Compound & Space group & Theory & E_form [eV per atom] \\
\hline
Cd3Zn2SeS3Te & Cm & DFT-PBEsol & -0.6 \\